{"formula": "MgHf2O5", "sg": "Cmcm", "case": "Pm on Mg's site, in the growth that favours it most", "xc": "r²SCAN with HSE06 band edges", "formation energy in the +1 charge state with the Fermi level at the valence band maximum [eV]": -3.65, "formation energy in the -1 charge state with the Fermi level at the valence band maximum [eV]": 7.49, "formation energy in the -2 charge state with the Fermi level at the valence band maximum [eV]": 13.31, "formation energy in the -3 charge state with the Fermi level at the valence band maximum [eV]": 19.53}
{"formula": "LaB3O6", "sg": "C2/c", "case": "B vacancy, site 4e at 0 0.78 0.25, in the growth that favours it most", "xc": "r²SCAN with HSE06 band edges", "remark": "further charges may be stable", "formation energy in the +3 charge state with the Fermi level at the valence band maximum [eV]": 2.18, "formation energy in the +2 charge state with the Fermi level at the valence band maximum [eV]": 2.74, "formation energy in the +1 charge state with the Fermi level at the valence band maximum [eV]": 3.40, "formation energy in the 0 charge state with the Fermi level at the valence band maximum [eV]": 5.27, "formation energy in the -1 charge state with the Fermi level at the valence band maximum [eV]": 6.74, "formation energy in the -2 charge state with the Fermi level at the valence band maximum [eV]": 8.35}
{"formula": "β-PbO", "sg": "Pbcm", "case": "Cl on O's site, in the growth that favours it most", "xc": "r²SCAN+rVV10 with HSE06 band edges", "formation energy in the +1 charge state with the Fermi level at the valence band maximum [eV]": -0.45, "formation energy in the 0 charge state with the Fermi level at the valence band maximum [eV]": 2.50, "formation energy in the -1 charge state with the Fermi level at the valence band maximum [eV]": 5.58}
{"formula": "monoclinic Sc2NdNa3Te6", "sg": "No. 12", "case": "Sc_Nd, in the growth that favours it most", "xc": "r²SCAN+rVV10 with HSE06 band edges", "formation energy in the 0 charge state with the Fermi level at the valence band maximum [eV]": -0.08}
{"formula": "CuAu-type In0.5Ga0.5P", "case": "P_i, in the growth that favours it most", "xc": "r²SCAN with HSE06 band edges", "formation energy in the +3 charge state with the Fermi level at the valence band maximum [eV]": 2.15, "formation energy in the +2 charge state with the Fermi level at the valence band maximum [eV]": 2.45, "formation energy in the +1 charge state with the Fermi level at the valence band maximum [eV]": 1.82, "formation energy in the 0 charge state with the Fermi level at the valence band maximum [eV]": 2.69, "formation energy in the -1 charge state with the Fermi level at the valence band maximum [eV]": 3.86}
{"formula": "rhombohedral Bi6TeO12", "sg": "No. 148", "case": "V_Bi, in the growth that favours it most", "xc": "r²SCAN+rVV10 with HSE06 band edges", "formation energy in the +3 charge state with the Fermi level at the valence band maximum [eV]": 2.63, "formation energy in the +2 charge state with the Fermi level at the valence band maximum [eV]": 2.71, "formation energy in the +1 charge state with the Fermi level at the valence band maximum [eV]": 3.25, "formation energy in the -3 charge state with the Fermi level at the valence band maximum [eV]": 7.43}
{"formula": "monoclinic Sn2TeSe6", "sg": "No. 12", "case": "Sn_Te, in the growth that favours it most", "xc": "r²SCAN+rVV10 with HSE06 band edges", "remark": "further charges may be stable", "formation energy in the 0 charge state with the Fermi level at the valence band maximum [eV]": 0.07}
{"formula": "tetragonal ordered Mg0.5Zn0.5S", "sg": "No. 115", "case": "V_S, in the growth that favours it most", "xc": "r²SCAN with HSE06 band edges", "remark": "further charges may be stable", "formation energy in the +2 charge state with the Fermi level at the valence band maximum [eV]": -1.61, "formation energy in the +1 charge state with the Fermi level at the valence band maximum [eV]": 0.46, "formation energy in the 0 charge state with the Fermi level at the valence band maximum [eV]": 2.43, "formation energy in the -1 charge state with the Fermi level at the valence band maximum [eV]": 5.88, "formation energy in the -2 charge state with the Fermi level at the valence band maximum [eV]": 9.73}